Computed values

compound & symmetry & case & method & remark & volume [Å³ per atom] \\
\hline
Ru0.125Ta1.875O5 & #15 & random-alloy phase & DFT-r2SCAN & - & 11.9 \\
YP0.5V0.5O4 & #141 & random-alloy phase & DFT-r2SCAN & - & 12.6 \\
Ba(SH)2 & #164 & - & r2SCAN+rVV10 & - & 24.6 \\
AgBi2O3F & P21/m & - & r2SCAN+rVV10 & - & 16.0 \\
ordered ScTe0.5S0.5 & #160 & - & DFT-r2SCAN & - & 21.1 \\
Y5Ge2.25Ga0.75 & #193 & random-alloy phase & DFT-r2SCAN & - & 25.5 \\
ordered UOI0.5Br0.5 & #99 & - & r2SCAN+rVV10 & - & 22.7 \\
Y0.5Sc0.5Al3 & #221 & random-alloy phase & DFT-r2SCAN & - & 18.1 \\
Mo0.375In0.625P & #216 & random-alloy phase & r2SCAN+rVV10 & The cell didn't keep the structure that is given, since its atoms lie 0.42 Å (rms) from their sites, so its values are those of a distorted form & 22.7 \\
Mn3Ag0.5Cu0.5N & #221 & random-alloy phase & DFT-r2SCAN & - & 12.6 \\
Cu0.508Ir0.492 & #225 & random-alloy phase & DFT-r2SCAN & - & 13.1 \\
Cr1.5V1.5Ge & Pm-3n & random alloy & DFT-r2SCAN & - & 12.7 \\
ZnSe0.036O0.964 & #186 & random-alloy phase & DFT-r2SCAN & - & 12.1 \\
Te0.938Se0.062O3 & R-3c & random alloy & DFT-r2SCAN & - & 11.4 \\
Hf0.75Ti0.25B2 & #191 & random-alloy phase & DFT-r2SCAN & - & 9.6 \\
Cu2CdGeTe2Se2 & #121 & random-alloy phase & r2SCAN+rVV10 & - & 25.4 \\